Calculated properties

Compound & Symmetry & System & Functional & Remark & Result \\
\hline
bixbyite In2O3 & Ia-3 & Fe on In's site, on the In site with 6 O neighbours at a mean 2.18 Å, net spin 3 μB at charge +2 and 4 μB at charge +1, in a metastable form at charge +1 & DD-r²SCAN & such values missed their lab check & reorganization energy in charge state +2, from the optimized geometry of charge state +1 0.78 eV; Huang–Rhys factor S for relaxation in charge state +2 from the geometry of charge state +1 20; effective vibrational energy ħΩ of the charge +2 state along the +2/+1 configuration coordinate 33 meV; reorganization energy in charge state +1, from the optimized geometry of charge state +2 1.04 eV; Huang–Rhys factor S for relaxation in charge state +1 from the geometry of charge state +2 27; effective vibrational energy ħΩ of the charge +1 state along the +2/+1 configuration coordinate 35 meV \\
monoclinic HfO2 & - & rhenium substitutional on hafnium (ReHf), spin magnetic moments of 0 and 1 μB in charge states +3 and +2, respectively & HISS & such values missed their lab check & reorganization energy in charge state +3, from the optimized geometry of charge state +2 0.95 eV; Huang–Rhys factor S for relaxation in charge state +3 from the geometry of charge state +2 21; effective vibrational energy ħΩ of the charge +3 state along the +3/+2 configuration coordinate 38 meV; reorganization energy in charge state +2, from the optimized geometry of charge state +3 1.03 eV; Huang–Rhys factor S for relaxation in charge state +2 from the geometry of charge state +3 23; effective vibrational energy ħΩ of the charge +2 state along the +3/+2 configuration coordinate 38 meV \\
alpha-quartz SiO2 & - & gallium-hydrogen pair (Ga_Si–H_i), spin magnetic moments of 0 and 1 μB in charge states 0 and -1, respectively & HISS & it has rearranged away from the named sites; one charge is never the lowest (negative U); from an extrapolated curve; such values missed their lab check & reorganization energy in charge state -1, from the optimized geometry of charge state 0 3.37 eV \\
zinc-blende SiGe & F-43m & Nb on Si's site, an ordered alloy, net spin 0 μB at charge +1 and 1 μB at charge 0 & r²SCAN & one charge would lose its carrier to a band; such values missed their lab check & reorganization energy in charge state +1, from the optimized geometry of charge state 0 0.15 eV; reorganization energy in charge state 0, from the optimized geometry of charge state +1 0.41 eV \\
4H-SiC & - & platinum interstitial defect (Pt_i), spin magnetic moments of 1 and 0 μB in charge states -1 and -2, respectively & DD-r²SCAN & such values missed their lab check & reorganization energy in charge state -1, from the optimized geometry of charge state -2 0.57 eV; Huang–Rhys factor S for relaxation in charge state -1 from the geometry of charge state -2 12; effective vibrational energy ħΩ of the charge -1 state along the -1/-2 configuration coordinate 43 meV; reorganization energy in charge state -2, from the optimized geometry of charge state -1 0.51 eV; Huang–Rhys factor S for relaxation in charge state -2 from the geometry of charge state -1 10; effective vibrational energy ħΩ of the charge -2 state along the -1/-2 configuration coordinate 45 meV \\
zinc-blende GaAs & F-43m & interstitial Ir, net spin 1 μB at charge 0 and 0 μB at charge -1 & DD-r²SCAN & such values missed their lab check & reorganization energy in charge state 0, from the optimized geometry of charge state -1 0.19 eV; Huang–Rhys factor S for relaxation in charge state 0 from the geometry of charge state -1 19; effective vibrational energy ħΩ of the charge 0 state along the 0/-1 configuration coordinate 9 meV; reorganization energy in charge state -1, from the optimized geometry of charge state 0 0.29 eV; Huang–Rhys factor S for relaxation in charge state -1 from the geometry of charge state 0 25; effective vibrational energy ħΩ of the charge -1 state along the 0/-1 configuration coordinate 11 meV \\
AlN & - & carbon interstitial defect (C_i), spin magnetic moments of 1 and 0 μB in charge states -1 and -2, respectively, metastable in charge state -2 & HISS & such values missed their lab check & reorganization energy in charge state -1, from the optimized geometry of charge state -2 1.11 eV; Huang–Rhys factor S for relaxation in charge state -1 from the geometry of charge state -2 30; effective vibrational energy ħΩ of the charge -1 state along the -1/-2 configuration coordinate 32 meV; reorganization energy in charge state -2, from the optimized geometry of charge state -1 1.19 eV; Huang–Rhys factor S for relaxation in charge state -2 from the geometry of charge state -1 18; effective vibrational energy ħΩ of the charge -2 state along the -1/-2 configuration coordinate 59 meV \\
beta-Si3N4 & - & titanium substitutional on silicon (TiSi), spin magnetic moments of 1 and 2 μB in charge states -1 and -2, respectively & HSE & such values missed their lab check & reorganization energy in charge state -1, from the optimized geometry of charge state -2 0.77 eV; Huang–Rhys factor S for relaxation in charge state -1 from the geometry of charge state -2 16; effective vibrational energy ħΩ of the charge -1 state along the -1/-2 configuration coordinate 41 meV; reorganization energy in charge state -2, from the optimized geometry of charge state -1 0.73 eV; Huang–Rhys factor S for relaxation in charge state -2 from the geometry of charge state -1 15; effective vibrational energy ħΩ of the charge -2 state along the -1/-2 configuration coordinate 40 meV \\
wurtzite GaN & P63mc & B on Ga's site next to a vacancy of Ga, net spin 2 μB at charge +1 and 3 μB at charge 0 & HSE & the same atoms are lower as another defect; may be a broken-symmetry spin state; the spin is unsure; such values missed their lab check & reorganization energy in charge state +1, from the optimized geometry of charge state 0 0.53 eV; Huang–Rhys factor S for relaxation in charge state +1 from the geometry of charge state 0 13; effective vibrational energy ħΩ of the charge +1 state along the +1/0 configuration coordinate 33 meV; reorganization energy in charge state 0, from the optimized geometry of charge state +1 0.39 eV; Huang–Rhys factor S for relaxation in charge state 0 from the geometry of charge state +1 10; effective vibrational energy ħΩ of the charge 0 state along the +1/0 configuration coordinate 29 meV \\
m-ZrO2 & - & tungsten substitutional on zirconium (WZr), spin magnetic moments of 2 and 3 μB in charge states 0 and -1, respectively & r²SCAN & from an extrapolated curve; such values missed their lab check & reorganization energy in charge state -1, from the optimized geometry of charge state 0 0.95 eV; Huang–Rhys factor S for relaxation in charge state -1 from the geometry of charge state 0 33 \\
InGaZnO4 & P2/m, No. 10 & nitrogen interstitial defect (N_i), cation-ordered structure, total magnetic moment 0 μB for q = +5 and 1 μB for q = +4 & HSE & a lower electronic state was found; one charge is never the lowest (negative U); an unsure charge correction; such values missed their lab check & reorganization energy in charge state +5, from the optimized geometry of charge state +4 1.73 eV; Huang–Rhys factor S for relaxation in charge state +5 from the geometry of charge state +4 53; effective vibrational energy ħΩ of the charge +5 state along the +5/+4 configuration coordinate 30 meV; reorganization energy in charge state +4, from the optimized geometry of charge state +5 1.57 eV; Huang–Rhys factor S for relaxation in charge state +4 from the geometry of charge state +5 46; effective vibrational energy ħΩ of the charge +4 state along the +5/+4 configuration coordinate 31 meV \\
cubic diamond (C) & - & osmium on a lattice site (OsC), spin magnetic moments of 1 and 0 μB in charge states +1 and 0, respectively & DD-r²SCAN & such values missed their lab check & reorganization energy in charge state +1, from the optimized geometry of charge state 0 0.05 eV; Huang–Rhys factor S for relaxation in charge state +1 from the geometry of charge state 0 0.48; effective vibrational energy ħΩ of the charge +1 state along the +1/0 configuration coordinate 96 meV; reorganization energy in charge state 0, from the optimized geometry of charge state +1 0.05 eV; Huang–Rhys factor S for relaxation in charge state 0 from the geometry of charge state +1 0.50; effective vibrational energy ħΩ of the charge 0 state along the +1/0 configuration coordinate 101 meV \\
diamond cubic Si & Fd-3m & Te on Si's site, net spin 1 μB at charge +1 and 0 μB at charge 0 & HSE & such values missed their lab check & reorganization energy in charge state +1, from the optimized geometry of charge state 0 0.02 eV; Huang–Rhys factor S for relaxation in charge state +1 from the geometry of charge state 0 0.42; effective vibrational energy ħΩ of the charge +1 state along the +1/0 configuration coordinate 37 meV; reorganization energy in charge state 0, from the optimized geometry of charge state +1 0.01 eV; Huang–Rhys factor S for relaxation in charge state 0 from the geometry of charge state +1 0.41; effective vibrational energy ħΩ of the charge 0 state along the +1/0 configuration coordinate 35 meV \\
ZnO & - & vacant zinc site (VZn), spin magnetic moments of 3 and 2 μB in charge states +1 and 0, respectively & r²SCAN & one charge would lose its carrier to a band; depends on the cell's size; such values missed their lab check & reorganization energy in charge state +1, from the optimized geometry of charge state 0 0.22 eV; Huang–Rhys factor S for relaxation in charge state +1 from the geometry of charge state 0 3.7; effective vibrational energy ħΩ of the charge +1 state along the +1/0 configuration coordinate 21 meV; reorganization energy in charge state 0, from the optimized geometry of charge state +1 0.23 eV; Huang–Rhys factor S for relaxation in charge state 0 from the geometry of charge state +1 3.7; effective vibrational energy ħΩ of the charge 0 state along the +1/0 configuration coordinate 24 meV \\
diamond-cubic Ge & Fd-3m & interstitial Mn, net spin 5 μB at charge +2 and 4 μB at charge +1 & HISS & such values missed their lab check & reorganization energy in charge state +2, from the optimized geometry of charge state +1 0.08 eV; Huang–Rhys factor S for relaxation in charge state +2 from the geometry of charge state +1 5.1; effective vibrational energy ħΩ of the charge +2 state along the +2/+1 configuration coordinate 16 meV; reorganization energy in charge state +1, from the optimized geometry of charge state +2 0.08 eV; Huang–Rhys factor S for relaxation in charge state +1 from the geometry of charge state +2 4.8; effective vibrational energy ħΩ of the charge +1 state along the +2/+1 configuration coordinate 16 meV \\
InP & - & hydrogen interstitial defect (H_i), spin magnetic moments of 1 and 0 μB in charge states 0 and -1, respectively, metastable in charge state 0 & HSE & one charge is never the lowest (negative U); such values missed their lab check & reorganization energy in charge state 0, from the optimized geometry of charge state -1 0.43 eV; Huang–Rhys factor S for relaxation in charge state 0 from the geometry of charge state -1 35; effective vibrational energy ħΩ of the charge 0 state along the 0/-1 configuration coordinate 12 meV; reorganization energy in charge state -1, from the optimized geometry of charge state 0 0.47 eV; Huang–Rhys factor S for relaxation in charge state -1 from the geometry of charge state 0 32; effective vibrational energy ħΩ of the charge -1 state along the 0/-1 configuration coordinate 14 meV \\
corundum (Al2O3) & - & osmium substitutional on aluminum (OsAl), spin magnetic moments of 1 and 0 μB in charge states 0 and -1, respectively & r²SCAN & such values missed their lab check & reorganization energy in charge state 0, from the optimized geometry of charge state -1 1.12 eV; Huang–Rhys factor S for relaxation in charge state 0 from the geometry of charge state -1 16; effective vibrational energy ħΩ of the charge 0 state along the 0/-1 configuration coordinate 61 meV; reorganization energy in charge state -1, from the optimized geometry of charge state 0 1.08 eV; Huang–Rhys factor S for relaxation in charge state -1 from the geometry of charge state 0 15; effective vibrational energy ħΩ of the charge -1 state along the 0/-1 configuration coordinate 59 meV \\
beta-Ga2O3 & C2/m, No. 12 & tungsten substitutional on gallium (WGa), Ga site with O coordination number 6 and average bond distance 2.00 Å, supercell moment 1 μB for charge +2, 2 μB for charge +1 & HISS & such values missed their lab check & reorganization energy in charge state +2, from the optimized geometry of charge state +1 1.11 eV; Huang–Rhys factor S for relaxation in charge state +2 from the geometry of charge state +1 21; effective vibrational energy ħΩ of the charge +2 state along the +2/+1 configuration coordinate 47 meV; reorganization energy in charge state +1, from the optimized geometry of charge state +2 1.12 eV; Huang–Rhys factor S for relaxation in charge state +1 from the geometry of charge state +2 22; effective vibrational energy ħΩ of the charge +1 state along the +2/+1 configuration coordinate 46 meV \\
zircon-type HfSiO4 & - & vacant silicon site (VSi), spin magnetic moments of 2 and 1 μB in charge states 0 and -1, respectively & HISS & the same atoms are lower as another defect; such values missed their lab check & reorganization energy in charge state 0, from the optimized geometry of charge state -1 1.53 eV; Huang–Rhys factor S for relaxation in charge state 0 from the geometry of charge state -1 45; effective vibrational energy ħΩ of the charge 0 state along the 0/-1 configuration coordinate 29 meV; reorganization energy in charge state -1, from the optimized geometry of charge state 0 1.77 eV; Huang–Rhys factor S for relaxation in charge state -1 from the geometry of charge state 0 44; effective vibrational energy ħΩ of the charge -1 state along the 0/-1 configuration coordinate 36 meV \\
2H-WS2 & - & iron interstitial defect (Fe_i) & DD-RSH-CAM & a lower state may be missing; unreliable, as a larger cell changes the relaxation energy greatly; this method missed its lab check on levels & relaxation energy for hole capture in charge state +1 0.57 eV \\